Calculated properties

r2SCAN+rVV10 run on TbAs(100) (Fm-3m)/CaIn2P2(0001) (P63/mmc) interface finished: shortest interatomic distance across the interface = 2.68 Å, potential step due to the interface dipole = -0.483 eV
r2SCAN+rVV10 run on WN(0001) (P-6m2)/Sb2Te3(0001) (R-3m) interface, lattice match 2 finished: shortest interatomic distance across the interface = 2.69 Å, potential step due to the interface dipole = 1.03 eV
r2SCAN+rVV10 run on Pd2Ge(10-10) (P-62m)/GaAs(110) (F-43m) interface finished: shortest interatomic distance across the interface = 2.43 Å, potential step due to the interface dipole = -0.0178 eV
r2SCAN+rVV10 run on YZn(110) (Pm-3m)/SrCO3(001) (Pnma) interface, lattice match 4 finished: shortest interatomic distance across the interface = 2.37 Å, potential step due to the interface dipole = 3.57 eV
r2SCAN+rVV10 run on Ru(0001) (P63/mmc)/Ca3PN(100) (Pm-3m) interface, lattice match 3 finished: shortest interatomic distance across the interface = 2.08 Å, potential step due to the interface dipole = 2.37 eV
r2SCAN+rVV10 run on Sn(100) (I41/amd)/Ba5Ta4O15(0001) (P-3m1) interface finished: shortest interatomic distance across the interface = 2.81 Å, potential step due to the interface dipole = 1.40 eV
r2SCAN+rVV10 run on Y2BiO2(101) (I4/mmm)/BiVO4(010) (C2/c) interface finished: shortest interatomic distance across the interface = 2.21 Å, potential step due to the interface dipole = -2.96 eV
r2SCAN+rVV10 run on ZrC(100) (Fm-3m)/Ag2O(100) (Pn-3m) interface finished: shortest interatomic distance across the interface = 2.08 Å
r2SCAN+rVV10 run on PtTe2(0001) (P-3m1)/AlGaN2(010) (Pmc21) [wurtzite (10-10)] interface finished: shortest interatomic distance across the interface = 2.85 Å, potential step due to the interface dipole = -0.424 eV
r2SCAN+rVV10 run on Al(111) (Fm-3m)/BaCu2S2(001) (Pnma) interface, lattice match 2 finished: shortest interatomic distance across the interface = 2.33 Å, potential step due to the interface dipole = -0.815 eV
r2SCAN+rVV10 run on Zr5Ge3(0001) (P63/mcm)/KSmS2(0001) (R-3m) interface finished: shortest interatomic distance across the interface = 2.60 Å, potential step due to the interface dipole = 2.53 eV
r2SCAN+rVV10 run on Cu(111) (Fm-3m)/Ca3GeO(100) (Imma) interface, lattice match 2 finished: shortest interatomic distance across the interface = 2.55 Å, potential step due to the interface dipole = 2.68 eV
r2SCAN+rVV10 run on WB(001) (I41/amd)/In4Sn3O12(01-1) (P-1) interface finished: shortest interatomic distance across the interface = 1.39 Å, potential step due to the interface dipole = -0.801 eV
r2SCAN+rVV10 run on TiC(100) (Fm-3m)/YInO3(10-10) (P63cm) interface finished: shortest interatomic distance across the interface = 1.99 Å, potential step due to the interface dipole = 0.765 eV
r2SCAN+rVV10 run on RuO2(100) (P42/mnm)/CaTiO3(001) (Pnma) interface finished: shortest interatomic distance across the interface = 1.91 Å, potential step due to the interface dipole = 1.27 eV
r2SCAN+rVV10 run on YAg(110) (Pm-3m)/La2O3(110) (Ia-3) interface finished: shortest interatomic distance across the interface = 2.14 Å, potential step due to the interface dipole = 2.70 eV
r2SCAN+rVV10 run on Al(111) (Fm-3m)/Mg4Nb2O9(0001) (P-3c1) interface finished: shortest interatomic distance across the interface = 1.85 Å, potential step due to the interface dipole = 1.14 eV
r2SCAN+rVV10 run on R3m GeTe(11-20) on Ia-3d Y3Al5O12(110) finished: shortest interatomic distance across the interface = 1.81 Å
r2SCAN+rVV10 run on BaNbO3(110) (Pm-3m)/CuInSe2(110) (I-42d) interface finished: shortest interatomic distance across the interface = 2.23 Å, potential step due to the interface dipole = -1.07 eV
r2SCAN+rVV10 run on Pt(111) (Fm-3m)/Ca3BN3(110) (P4/mmm) interface finished: shortest interatomic distance across the interface = 2.12 Å, potential step due to the interface dipole = 3.08 eV
r2SCAN+rVV10 run on Al(100) (Fm-3m)/BaZnOS(010) (Cmcm) interface finished: shortest interatomic distance across the interface = 2.54 Å, potential step due to the interface dipole = 0.922 eV
r2SCAN+rVV10 run on Y3Al5O12(100) (Ia-3d)/CuAlTe2(001) (I-42d) interface finished: shortest interatomic distance across the interface = 1.69 Å
r2SCAN+rVV10 run on PtSe2(0001) (P-3m1)/Ba2Bi2O5(011) (P21/c) interface finished: shortest interatomic distance across the interface = 3.14 Å, potential step due to the interface dipole = 0.853 eV
r2SCAN+rVV10 run on Cr(100) (Im-3m)/GeO2(100) (P42/mnm) interface finished: shortest interatomic distance across the interface = 1.94 Å, potential step due to the interface dipole = -1.70 eV
r2SCAN+rVV10 run on Re(0001) (P63/mmc)/Si2N2O(100) (Cmc21) interface finished: shortest interatomic distance across the interface = 2.08 Å
r2SCAN+rVV10 run on ZrRh3(110) (Pm-3m)/CuAlS2(101) (I-42d) interface finished: shortest interatomic distance across the interface = 2.24 Å, potential step due to the interface dipole = -0.716 eV
r2SCAN+rVV10 run on HfSiS(001) (P4/nmm)/AlInP2(100) (P-4m2) [zincblende (110)] interface, lattice match 2 finished: shortest interatomic distance across the interface = 3.18 Å, potential step due to the interface dipole = -0.111 eV
r2SCAN+rVV10 run on NbN(10-10) (P-6m2)/Li2S(111) (Fm-3m) interface finished: shortest interatomic distance across the interface = 2.22 Å, potential step due to the interface dipole = 0.960 eV
r2SCAN+rVV10 run on Fm-3m Au(110) on P-4m2 AlGaAs2(112) [zincblende (110)], fit 2 finished: shortest interatomic distance across the interface = 2.48 Å, potential step due to the interface dipole = 0.344 eV
r2SCAN+rVV10 run on Fm-3m Pd(100) on Pnma Ca2GeO4(100), fit 2 finished: shortest interatomic distance across the interface = 2.27 Å, potential step due to the interface dipole = 2.66 eV
r2SCAN+rVV10 run on Al(100) (Fm-3m)/AgScSe2(10-12) (P-3m1) interface finished: shortest interatomic distance across the interface = 2.58 Å, potential step due to the interface dipole = -0.245 eV
r2SCAN+rVV10 run on TaSi2(10-10) (P6422)/CaO2(001) (I4/mmm) interface finished: shortest interatomic distance across the interface = 1.62 Å, potential step due to the interface dipole = 2.23 eV